Computed values

According to rev-vdW-DF2, the band of the Si-O stretch of OH bonded to Si (mixed with the motion of the slab's own bonds; bend of OH bonded to Si; the highest in wavenumber of 3 such; one mode per cell) at the reacting site after the step O-H* + Si(nPr)(OMe)3 → O-Si(nPr)(OMe)2* + MeOH on (101) surface of α-cristobalite SiO₂ with 4.9 Q³ silanols/nm² (1.6 nm² cell) (remark: the product may have lower forms) has an average bond length for the stretching mode of 1.619 Å. According to optB88-vdW//rev-vdW-DF2, the reaction CH2C(O)CHCHC(CC)CC* → CH2C(O)CHCC(CC)CC* + H* on Ru(10-11) (remark: not checked against measurements) has an energy change of the surface reaction, each species adsorbed on its own of 0.16 eV. According to r2SCAN+rVV10, a free-standing (100) film of 8 cation layers cut from tetragonal (P42/nmc) HfO2 (indexed on a 3.6 × 3.6 × 5.2 Å cell, with 3 × (O replaced by NH) on each face per 37 Å² cell) (remark: not checked against measurements) has a bulk energy difference ΔE, parent phase minus monoclinic (P21/c) phase of 127.8 meV per cation. According to DFT (r2SCAN), O at the coincidence interface of Rh(111) with O-terminated α-quartz SiO2(0001) (most stable site, one solute atom per 0.81 nm², matched at 13:4 surface cells, rotated by 13.9°, SiO2 strained by -1.5% and -1.5%) (remark: an idealized interface, with no sites tried inside the SiO2) has a nearest Rh neighbor distance of the O solute of 1.89 Å, a r_min(O–O) measured from the solute of 2.46 Å, a q_Bader of the O solute of -0.76 e and a Voronoi cell volume of the O solute of 11.7 Å3. According to HSE06-D3(BJ)//r2SCAN+rVV10, the etch step H2O2(g) → H2O (near the surface, with no covalent bond to it) + O (on the site's own Ge and its neighbour Si), with the surface's Ge-Si (the named bond) parted (the first reaction of H2O2 near the Ge-Si dimer bond of (*Si)2(*SiH)GeH) on Si₀.₅Ge₀.₅(100) 2×1 with a single H bonded to each dimer atom (at a site where one Si atom starts bonded to H at 1.49, Ge at 2.38, Ge at 2.39, Ge at 2.44 Å, 1.22 nm² cell) (remark: r2SCAN+rVV10 missed its lab check on barriers; another bond may react more easily; one random arrangement of the alloy) has a reaction barrier with respect to the adsorbed reactant of 1.06 eV, a transition-state energy vs. reactants at infinite separation of 0.84 eV, a barrier height for the reverse reaction of 5.42 eV and an overall barrier (largest rise from any state to a later one) of 1.06 eV. At the PBEsol on HSE06 geometries level, an O antisite on the N site (ON) in sinoite (Si₂N₂O) (charge 0, spin 1/2, about C1 symmetry, nucleus: O with 2 Si at 1.62 Å, 3.48 Å from the atom with the most spin) (remark: this charge is never the stable one) shows a ¹⁷O Fermi contact term of -7.50 MHz, an anisotropic ¹⁷O hyperfine coupling constant b (A∥ = a + 2b) of -1.34 MHz, a ¹⁷O quadrupole coupling constant of -5.14 MHz and a N↑ − N↓ in the atom's Voronoi cell of 0.037 electrons. At the r2SCAN+rVV10 level, an F atom (bonded to B; one of 3 alike) of gaseous boron trifluoride (BF3) (isolated molecule) shows a d_F-B of 1.31 Å. According to ωB97M-V//ωB97X-D3(BJ), the gas-phase ion-pair formation e⁻ + LuMe3 → LuMe2⁺ + CH3⁻ + e⁻ (remark: not checked against measurements) has a 0 K thermochemical threshold energy of 8.77 eV. According to optB88-vdW//rev-vdW-DF2, the reaction Ni(tmeda)Cl* + Al(C2H5)3Cl* → Ni(tmeda)(C2H5)Cl* + Al(C2H5)2Cl* on Al/Ni-terminated NiAl(110) (tmeda: tetramethylethylenediamine) (remark: this method puts whole depositions too far uphill) has an energy change of the surface reaction, each species adsorbed on its own of 0.38 eV. According to binary-encounter-Bethe (BEB) theory on Hartree-Fock orbitals with an ωB97M-V threshold, gaseous TiBr2 (name: titanium dibromide) (remark: not checked against measurements; Hartree-Fock's electronic state may differ from DFT's) has a total electron-impact ionization cross section at 70 eV of 11.6 Å², a total electron-impact ionization cross section at 100 eV of 10.9 Å², a total electron-impact ionization cross section at 200 eV of 8.29 Å², a total electron-impact ionization cross section at 500 eV of 4.75 Å² and a total electron-impact ionization cross section at 1000 eV of 2.85 Å². According to scalar-relativistic CCSD(T), an isolated system of one neutral chlorine atom and one neutral nickel atom (lowest electronic state found, classical scattering by the repulsive part of the potential, by centre-of-mass energy) (remark: not checked against measurements) has a momentum transfer cross-section σ_mt at a collision energy of 100 eV of 2.91 Å², a momentum transfer cross-section σ_mt at a collision energy of 300 eV of 1.77 Å², a momentum transfer cross-section σ_mt at a collision energy of 1000 eV of 0.947 Å² and a momentum transfer cross-section σ_mt at a collision energy of 3000 eV of 0.449 Å². According to hybrid DFT (HSE06), an interstitial N2 molecule in amorphous InGaZnO4 of low density (5.24 g/cm³) (at a site beside a void where it rests at charge 0 as an N2 molecule, with N bonded to no metal, and N bonded to no metal, Fermi level at the conduction band minimum, against N2 gas) (remark: a learned potential made the glass; not checked against measurements; without dispersion; one site in one model) has an E_f (q = 0) of -0.01 eV.